DFT results

optB88-vdW//r2SCAN+rVV10 predicts that an inhibitor layer of trichloro(propyl)silane (bound by Si(nPr)Cl3 → SiC3H7Cl* + 2 Cl*) on clean ruthenium (0001) surface (cell footprint 1.57 nm²) (remark: r2SCAN+rVV10 missed its lab check on layers' densities and losses; the first product reacted further) has a reaction energy per newly adsorbed molecule as the surface density rises from 0 to 0.6 molecules/nm² of -3.65 eV, a reaction energy per newly adsorbed molecule as the surface density rises from 0.6 to 1.3 molecules/nm² of -3.59 eV and a reaction energy per newly adsorbed molecule as the surface density rises from 1.3 to 1.9 molecules/nm² of -2.78 eV. r2SCAN+rVV10 gives the 180° domain wall parallel to (10-10) in GaN (wurtzite, P6_3mc) ((10-10) inversion domain boundary, IDB* structure, εxx = εyy = -4% with z ∥ c) (remark: not checked against measurements) a domain wall formation energy (DWE) of 424.7 mJ/m², an Ea for one-step motion of the whole domain wall, per unit area of 797.6 mJ/m², a field for barrierless sideways motion of the domain wall as a whole at T = 0 K of 36 MV/cm and a ΔP across the domain wall of 304.4 μC/cm². r2SCAN gives an O atom (bonded to 3 In and 1 Zn; to 2 In and 1 Zn without the defect; 3.45 Å from the defect) at an O vacancy (charge +2; the missing O was bonded to 2 In and 1 Zn; nearest metals Zn at 2.0 Å, In at 2.4 Å, In at 2.6 Å, In at 3.1 Å and Zn at 3.1 Å) in non-crystalline In–Ga–Zn oxide with [In]:[Ga]:[Zn] = 4:2:3 (remark: such values missed their lab check; a learned potential made the glass) a ¹⁷O QCC (C_Q) of -2.73 MHz and an EFG asymmetry parameter η of 0.56. ωB97M-V/SMD//B3LYP-D4 with 12 explicit outer waters plus a DLPNO-CCSD(T) correction found without them predicts that the aqueous equilibrium [Hf(OH)6]²⁻ + C4H6O6 ⇌ [Hf(C4H3O6)(OH)3(H2O)]²⁻ + 2 H2O (ligand, in any protonation state: L-tartrate) (remark: not checked against measurements, and ωB97M-V/SMD's mean absolute error on binding constants is 1.8 log units; a structure keeps a stray imaginary mode) has a logarithm of the equilibrium constant (log_10 K) at 25 °C of 17.3. rev-vdW-DF2//r2SCAN+rVV10 predicts that the reaction O-H* + GaMe3 → O-GaMe2* + CH4 (GaMe3 = trimethylgallium) at a full inhibitor layer of (dimethylamino)trimethylsilane (bound by SiMe3(NMe2) + H* → SiC3H9* + C2H7N; 2.7 per nm²), less one molecule per cell, on amorphous Al2O3 with 7.2 OH per nm² (1.11 nm² cell) (remark: not checked against measurements; one patch of a glass that a learned potential made; the slab has a lower form) has a TS energy relative to separated reactants of -0.68 eV, an activation energy from the adsorbed state of 0.38 eV, a transition-state energy difference between the inhibited and uninhibited surfaces (inhibited − uninhibited, each at its best site) of -0.01 eV, a ΔE_rxn (separated reactants → adsorbed products) of -2.41 eV and an overall energy change of reaction from isolated reactants to isolated products of -2.17 eV. PBEsol + Boltzmann transport with a constant relaxation time predicts that Ir2Si2Y (P4/nmm) (r2SCAN-relaxed structure) (remark: the same calculation in r2SCAN missed its lab check on Hall coefficients for a constant mean free path; so anisotropic that a polycrystal's value can lie far from the mean) has an ordinary RH at 295 K (H ∥ a, low-field limit, negative if electron-like) of 4.72 ×10⁻¹⁰ m³/C, a normal Hall coefficient at 295 K in a weak magnetic field parallel to c (negative for n-type conduction) of -1.06 ×10⁻¹⁰ m³/C and a direction-averaged ordinary low-field Hall coefficient RH at 295 K (negative for electrons) of 2.80 ×10⁻¹⁰ m³/C. r2SCAN predicts that an O atom (bonded to 2 Ga and 1 Zn; 2.86 Å from the defect) at an O vacancy holding two H (charge 0; as two H on metals; the missing O was bonded to 2 In and 1 Ga; nearest metals Ga at 1.8 Å, In at 2.3 Å, In at 2.4 Å, Ga at 3.2 Å and Ga at 3.4 Å) in low-density a-InGaZnO4 (ρ = 5.24 g/cm³) (remark: not checked against measurements; a learned potential made the glass; with the core hole its sign may differ) has an initial-state O 1s core-level shift (CLS) from the mean O binding energy in the defect-free film of 0.14 eV and an initial-state chemical shift of the O 1s XPS binding energy from the same atom's defect-free value of 0.21 eV. rev-vdW-DF2 predicts that RhH(ads) → Rh(ads) + H(ads) on mixed Al/Rh-terminated RhAl(110) (remark: this method missed its lab check) has an intrinsic activation energy of the surface step, from the adsorbed reactant of 0.14 eV. transition-state theory on rev-vdW-DF2//r2SCAN+rVV10 predicts that bis(ethylcyclopentadienyl)ruthenium adsorbed on Cu2O(100) with 5.6×10¹⁴ cm⁻² bridging OH (copper native oxide model) (cell footprint 1.43 nm²) (remark: not checked against measurements) has an Arrhenius activation energy for molecular desorption (250 °C) of 0.77 eV, a log10(k_des/s⁻¹) for molecular desorption at 150 °C of 8.5, a log10(k_des/s⁻¹) for molecular desorption at 250 °C of 10.3, a log10(k_des/s⁻¹) for molecular desorption at 350 °C of 11.5 and a log10(k_des/s⁻¹) for molecular desorption at 450 °C of 12.3. LAK + Boltzmann transport with a constant mean free path predicts that B1 LaTe (r2SCAN-relaxed structure) (remark: the same calculation in r2SCAN missed its lab check; without dispersion, so weakly bound layers or chains may lie too far apart) has a low-field ordinary Hall constant at 295 K (positive if hole-like) of -3.36 ×10⁻¹⁰ m³/C. PBE0-D3(BJ)/SMD//B3LYP-D4 gives the aqueous Si–O cleavage reaction between F⁻ and SiF3-OGe(OH)3 (a molecular model of the oxide of SiGe) (extra explicit waters: 3, etchant: 1 M, mechanism: associative) (remark: this method missed its lab check) an activation free energy at 25 °C (largest rise from the reactants or any earlier minimum) of 40.4 kJ mol⁻¹ and a common logarithm of the transition-state theory (TST) rate per bond per second in 1 molar etchant at 25 °C of 5.7. ωB97M-V/SMD//B3LYP-D4 with no outer waters and a literature proton hydration energy predicts that the acid ionization [Ru(OH)3(H2O)3](aq) ⇌ H⁺(aq) + [Ru(OH)4(H2O)2]⁻(aq) (remark: this method missed its lab check; the method's mean absolute error on like measurements is 4.1 log units) has a −log₁₀ Ka (T = 25 °C) of 10.3 and a standard Gibbs free energy of reaction at 25 °C of 59.0 kJ mol⁻¹.